Computed values

| crystal | case | functional | remark | result |
|---|---|---|---|---|
| Si(111), with one H on each top Si atom | etch step (*Si)SiHCl2 + HF(g) + H2O(g) → *SiH + H2O(g) + SiHCl2F(g) (HF breaking the last Si-Si back bond, with H2O as the proton's relay), 1.15 nm² cell | HSE06-D3(BJ)//r2SCAN+rVV10 | its k-points omit Γ, so the gap may be too wide | computed band gap of the thin slab before the reaction step, including surface states 1.85 eV; slab valence band maximum (VBM) including surface states, relative to vacuum, before reaction -5.60 eV; vacuum-referenced lowest unoccupied eigenvalue of the slab prior to the step -3.74 eV; computed electronic gap of the thin slab model at the TS geometry, counting surface states 1.86 eV; computed thin-slab E_gap incl. surface states after reaction and desorption of any volatile product 1.85 eV; top of the slab's occupied states relative to vacuum at the end of the step, with any evolved gas removed -5.29 eV |
| noncrystalline SiO₂ surface with 4.1 OH per 100 Å² | etch step (*O)SiF3 + CH2F2(g) → *OCH2F + SiF4(g) (CH2F2 breaking the last Si-O back bond; once the site has reacted with 2 HF), at the silicon atom originally bound to fluorine at 1.56, 1.57 and 1.57 Å and to oxygen at 1.60 Å, with the 1.60 Å bond being cleaved, 1.45 nm² slab model | HSE06-D3(BJ)//r2SCAN+rVV10 | one patch of a glass that a learned potential made; one site of one small amorphous model; the surface is metastable, as it has a lower form | computed band gap of the thin slab before the reaction step, including surface states 7.52 eV; slab valence band maximum (VBM) including surface states, relative to vacuum, before reaction -9.15 eV; vacuum-referenced lowest unoccupied eigenvalue of the slab prior to the step -1.62 eV; computed electronic gap of the thin slab model at the TS geometry, counting surface states 3.95 eV; computed thin-slab E_gap incl. surface states after reaction and desorption of any volatile product 7.31 eV; top of the slab's occupied states relative to vacuum at the end of the step, with any evolved gas removed -8.73 eV |
| NH₂/NH-terminated a-Si₃N₄ (4.3 NH₂ nm⁻², 4.3 NH nm⁻²) | etch step (*N)3Si(NH2) + HF(g) → (*N)3SiF + NH3(g) (HF replacing NH2, with a neighbouring group of the surface as the proton's relay), Si site with initial Si-N bond lengths of 1.73, 1.73, 1.79 and 1.79 Å, cleavage of the 1.73 Å bond, 1.16 nm² surface cell | r2SCAN+rVV10 | one patch of a glass that a learned potential made; one site of one small amorphous model; the surface is metastable, as it has a lower form | computed band gap of the thin slab before the reaction step, including surface states 3.74 eV |